Calculated properties

crystal & symmetry & system & theory & remark & result \\
\hline
cassiterite (tin dioxide) & - & +1.5% biaxial strain in the (100) plane & rigid-ion Morse (force field) & - & elastic strain energy 5.310 meV/atom; average in-plane normal stress (+ tensile, − compressive) 4.688 GPa \\
RbCdCl₃ (rubidium cadmium chloride) & P6₃/mmc, #194 & +0.75% biaxial strain in the (10-10) plane & r2SCAN+D3(BJ)-ATM+SOC & - & elastic strain energy 0.389 meV/atom; average in-plane normal stress (+ tensile, − compressive) 0.288 GPa \\
CsRbLi2Zn2O4 & C222 & -1% uniaxial strain along [001] & DFT-PBEsol & - & elastic strain energy 0.511 meV/atom; uniaxial stress σ (positive in tension) -1.142 GPa \\
ordered Si₀.₅Ge₀.₅ & P6₃mc, #186 & +1% biaxial strain in the (10-10) plane & DFT-r2SCAN & - & elastic strain energy 2.612 meV/atom; average in-plane normal stress (+ tensile, − compressive) 1.936 GPa \\
Al₂B₃N₅ & Imm2, #44 & +2% biaxial strain in the (001) plane & DFT-r2SCAN & - & elastic strain energy 9.509 meV/atom; average in-plane normal stress (+ tensile, − compressive) 10.17 GPa \\
Ag₂GeHgS₃Te & Cm, #8 & +3% biaxial strain in the (001) plane & DFT-r2SCAN & - & elastic strain energy 5.916 meV/atom; average in-plane normal stress (+ tensile, − compressive) 1.225 GPa \\
wurtzite magnesium telluride & P6₃mc, #186 & -1% uniaxial strain along [11-20] & LAK & - & elastic strain energy 0.451 meV/atom; uniaxial stress σ (positive in tension) -0.415 GPa \\
Hf₂Se₈SnZr & P3m1, #156 & +3.6% shear strain between [11-20] and [0001] & r2SCAN+D3(BJ) & - & elastic strain energy 1.013 meV/atom; shear stress τ 0.350 GPa \\
Ag2Al2STeSe2 & C2 & -0.5% biaxial strain in the (001) plane & PET-OMAD-S (machine-learned potential) & - & elastic strain energy 0.287 meV/atom; average in-plane normal stress (+ tensile, − compressive) -0.369 GPa \\
Cl₅Fr₂NbSe & I4mm, #107 & +3% uniaxial strain along [001], other dimensions held & DFT-r2SCAN & - & elastic strain energy 1.243 meV/atom; uniaxial stress σ (positive in tension) 0.399 GPa \\
beta-lead(II) oxide & Pbcm, #57 & +1% biaxial strain in the (100) plane & r2SCAN+rVV10 & - & elastic strain energy 1.244 meV/atom; average in-plane normal stress (+ tensile, − compressive) 1.022 GPa \\
PtS & P42/mmc & +2.25% shear strain between [001] and [100] & GFN1-xTB (tight binding) & doubtful: it relaxed to a cell whose proportions differ from the given one's by over 8% & elastic strain energy 0.519 meV/atom; shear stress τ 0.384 GPa \\
Ga₂In₃P₂Sb₃ & R3m, #160 & +1% uniaxial strain along [0001] & SevenNet-l3i5 (machine-learned potential) & - & elastic strain energy 0.561 meV/atom; uniaxial stress σ (positive in tension) 0.608 GPa \\
NiAs-type AlAs & P63/mmc & +2% uniaxial strain along [0001] & DFT-HSE06 & doubtful & elastic strain energy 2.940 meV/atom \\
Al₂NP & R3m, #160 & -4.5% biaxial strain in the (0001) plane & PET-OMat-S (machine-learned potential) & - & elastic strain energy 42.10 meV/atom; average in-plane normal stress (+ tensile, − compressive) -10.69 GPa \\
Cs2ZrBr5I & I4mm & -1.6% biaxial strain in the (100) plane & DFT-r2SCAN & - & elastic strain energy 1.390 meV/atom; average in-plane normal stress (+ tensile, − compressive) -0.369 GPa \\
GaI₂InSe₂ & Cm, #8 & -1.5% biaxial strain in the (010) plane & r2SCAN+D3(BJ) & - & elastic strain energy 1.460 meV/atom; average in-plane normal stress (+ tensile, − compressive) -0.491 GPa \\
ordered MgS₀.₅Te₀.₅ & R3m, #160 & +1.5% shear strain between [1-100] and [0001] & r2SCAN+SOC & - & elastic strain energy 0.253 meV/atom; shear stress τ 0.195 GPa \\
Al3AsSb2 & P3m1 & -2.4% biaxial strain in the (0001) plane, other dimensions held & MS0 & - & elastic strain energy 15.74 meV/atom; average in-plane normal stress (+ tensile, − compressive) -3.988 GPa \\
C₃GeSi₄ & I4̄2m, #121 & +1.6% uniaxial strain along [001], other dimensions held & DFT (LDA) & - & elastic strain energy 2.368 meV/atom; uniaxial stress σ (positive in tension) 4.509 GPa \\
Mg₃V₂O₈ (magnesium orthovanadate) & Cmce, #64 & +2.4% uniaxial strain along [001] & DFT-PBEsol & - & elastic strain energy 3.034 meV/atom; uniaxial stress σ (positive in tension) 3.640 GPa \\
Ag₂CdSe₄Si & I4̄2m, #121 & -1% uniaxial strain along [001] & DFT-r2SCAN & - & elastic strain energy 0.240 meV/atom; uniaxial stress σ (positive in tension) -0.302 GPa \\
ordered CdS₀.₂Te₀.₈ & I4̄, #82 & +2.25% shear strain between [001] and [110] & PET-OMat-S (machine-learned potential) & - & elastic strain energy 1.053 meV/atom; shear stress τ 0.441 GPa \\
B₂NP & I4̄2d, #122 & +2% uniaxial strain along [100], other dimensions held & GFN1-xTB (tight binding) & - & elastic strain energy 4.906 meV/atom; uniaxial stress σ (positive in tension) 8.950 GPa \\
Heusler ZrPd2Al & Fm-3m & +1% biaxial strain in the (001) plane & EAM (force field) & - & elastic strain energy -0.125 meV/atom; average in-plane normal stress (+ tensile, − compressive) -0.036 GPa \\
Cd3HgTe4 & R3m & +1.5% uniaxial strain along [1-100] & PBEsol+D3(BJ) & - & elastic strain energy 0.822 meV/atom; uniaxial stress σ (positive in tension) 0.554 GPa \\
AgLi2LaP2 & P-3m1 & +3% uniaxial strain along [0001], other dimensions held & DFT-r2SCAN & - & elastic strain energy 6.432 meV/atom; uniaxial stress σ (positive in tension) 3.657 GPa \\
AlAsIn₄P₄ & Imm2, #44 & +1.5% biaxial strain in the (010) plane & DFT-PBEsol & - & elastic strain energy 4.535 meV/atom; average in-plane normal stress (+ tensile, − compressive) 1.931 GPa \\
MoS₃ (molybdenum trisulfide) & Imma, #74 & -2% biaxial strain in the (001) plane & CHGNet 0.3.0 (machine-learned potential) & - & elastic strain energy 5.121 meV/atom; average in-plane normal stress (+ tensile, − compressive) -1.865 GPa \\
Cd₃Hg₃Se₂Te₄ & Cm, #8 & +2.4% uniaxial strain along [010] & DFT-r2SCAN & - & elastic strain energy 2.257 meV/atom; uniaxial stress σ (positive in tension) 0.902 GPa \\
ordered Mg₀.₅Zn₀.₅Te & Pmc2₁, #26 & +1.2% biaxial strain in the (100) plane & CHGNet 0.3.0 (machine-learned potential) & - & elastic strain energy 1.326 meV/atom; average in-plane normal stress (+ tensile, − compressive) 0.540 GPa \\
delafossite silver indium oxide & R3̄m, #166 & -2.4% uniaxial strain along [1-100] & DFT (LDA) & - & elastic strain energy 3.303 meV/atom; uniaxial stress σ (positive in tension) -3.067 GPa \\